We ran DFT-PBEsol on Cl substituting for S (site 5 of 6) in Mg3CdZn2S6 (R3m) (1 in 18) (remark: doubtful: it relaxed to a cell whose proportions differ from the given one's by over 8%) and found that its ΔE$_{sub}$ is 1.02 eV.
When a substitutional Sb impurity at the Ta site (site 1 of 2) in PbTa$_3$S$_6$ (P6$_3$/mcm, hexagonal) (1/12 substitution) is calculated with GAM, the ΔE$_{sub}$ is 4.02 eV.
We ran DFT-PBEsol on a substitutional As impurity at the Zn site in wurtzite-stannite ZnCu$_2$SiSe$_4$ (1/4 substitution) and found that its ΔE$_{sub}$ is 2.60 eV.
When Cd substituting for Bi (site 1 of 2) in CaBi2RuO6 (R3) (1 in 6) is calculated with r2SCAN+rVV10 (remark: doubtful: it includes the strain energy of another functional's geometry), the ΔE$_{sub}$ is -0.57 eV.
We ran DFT-PBEsol on a substitutional Ba impurity at the Sr site in Ga$_2$SrTe$_4$ (Cccm, orthorhombic) (1/4 substitution) and found that its ΔE$_{sub}$ is -0.27 eV.
When a substitutional N impurity at the O site in Pt$_3$NaO$_4$ (Pm$\bar{3}$n, cubic) (1/16 substitution) is calculated with r2SCAN+D3(BJ)-ATM, the ΔE$_{sub}$ is 2.49 eV.
When a substitutional Sn impurity at the Sb site (site 2 of 3) in Al$_6$AsSb$_5$ (C2, monoclinic) (1/20 substitution) is calculated with DFT (LDA) (remark: doubtful: it includes the strain energy of another functional's geometry), the ΔE$_{sub}$ is 1.15 eV.
When Sb substituting for Ge (site 7 of 7) in SnSi6Ge7 (Cm) (1 in 21) is calculated with DFT-r2SCAN (remark: doubtful), the ΔE$_{sub}$ is 1.09 eV.
When a substitutional Mo impurity at the Nb site (next to 2 C and 4 N) in Nb$_3$TiC$_2$N$_2$ (I4/mmm, tetragonal) (1/12 substitution) is calculated with DFT-PBEsol, the ΔE$_{sub}$ is 1.73 eV.
We ran BEEF-vdW on a substitutional Pd impurity at the Rh site (site 2 of 4) in InRh$_8$Ca$_3$ (R3m, rhombohedral) (1/32 substitution) (remark: doubtful: it includes the strain energy of another functional's geometry) and found that its ΔE$_{sub}$ is -0.38 eV.
When a substitutional In impurity at the Mg site in Ga$_2$Au$_2$MgSr (P$\bar{3}$m1, trigonal) (1/9 substitution) is calculated with DFT (LDA) (remark: doubtful: it includes the strain energy of another functional's geometry), the ΔE$_{sub}$ is 0.94 eV.
When Ti substituting for Ta (site 2 of 2) in Ta4NbIr5 (P4/mmm) (1 in 16) is calculated with DFT-PBEsol, the ΔE$_{sub}$ is -0.36 eV.
When a substitutional Zn impurity at the Co site in PtCoY$_2$C (P4/mmm, tetragonal) (1/6 substitution) is calculated with optB86b-vdW (remark: doubtful: it includes the strain energy of another functional's geometry), the ΔE$_{sub}$ is 1.08 eV.
When a substitutional Nb impurity at the Zr site (next to 4 S and 2 Se) in ZrSSe (Pm, monoclinic) (1/8 substitution) is calculated with MACE-MPA-0+D3(BJ) (machine-learned potential), the ΔE$_{sub}$ is 1.92 eV.
We ran DFT-PBEsol on Ag substituting for In in CuIn2Bi2 (C2/c) (1 in 12) (remark: doubtful) and found that its ΔE$_{sub}$ is 0.33 eV.
We ran PET-OMAD-S (machine-learned potential) on a substitutional Ta impurity at the W site in B2 W$_{0.5}$Mo$_{0.5}$ (Pm$\bar{3}$m, cubic) (1/16 substitution) and found that its ΔE$_{sub}$ is -0.49 eV.
When a bismuth atom occupying a lead lattice site in MgPbSn<sub>2</sub>Te<sub>4</sub> (P2/m) (on 1 of 4 sublattice sites) is calculated with r2SCAN+rVV10 (remark: doubtful: it includes the strain energy of another functional's geometry), the ΔE$_{sub}$ is 0.95 eV.
We ran DFT-r2SCAN on a substitutional As impurity at the S site (site 4 of 7) in ordered InSe$_{0.125}$S$_{0.875}$ (Pm, monoclinic) (1/14 substitution) and found that its ΔE$_{sub}$ is 2.06 eV.
When a substitutional Ag impurity at the Pt site (14-fold site) in Al$_4$NiPt$_3$ (P4/mmm, tetragonal) (1/12 substitution) is calculated with SevenNet-l3i5 (machine-learned potential) (remark: doubtful: it relaxed to a cell whose proportions differ from the given one's by over 8%), the ΔE$_{sub}$ is 1.81 eV.
When a substitutional Li impurity at the Zn site in ZnRh$_3$ (I4/mmm, tetragonal) (1/8 substitution) is calculated with DFT-HSE06 (remark: doubtful: it includes the strain energy of another functional's geometry), the ΔE$_{sub}$ is 0.72 eV.
We ran WC on Tl substituting for Al in Sr3Al2Ge4 (C2/m) (1 in 6) (remark: doubtful: it includes the strain energy of another functional's geometry) and found that its ΔE$_{sub}$ is 0.91 eV.
When a substitutional Se impurity at the Te site in AlCsTe$_2$ (C2/c, monoclinic) (1/24 substitution) is calculated with DFT (LDA) (remark: doubtful: it includes the strain energy of another functional's geometry), the ΔE$_{sub}$ is -0.62 eV.
When a substitutional W impurity at the Ga site in ZB GaAs (1/16 substitution) is calculated with DFT-HSE06 (remark: doubtful: it includes the strain energy of another functional's geometry), the ΔE$_{sub}$ is 4.00 eV.
We ran SCAN+rVV10 on a substitutional Pb impurity at the In site (site 6 of 6) in In$_6$P$_2$AsSb$_3$ (Pmm2, orthorhombic) (1/12 substitution) (remark: doubtful: it includes the strain energy of another functional's geometry) and found that its ΔE$_{sub}$ is 1.16 eV.